DFT results

With HSE06, we obtain for a nearest-neighbor Al_Si–N_O pair in alpha-quartz SiO2 (P3_221) (charge 0, spin 1, about C1 symmetry, nucleus: O with 2 Si at 1.59 to 1.63 Å, 2.72 Å from the atom with the most spin) a net p spin on the atom (in its PAW sphere) of 0.011 electrons.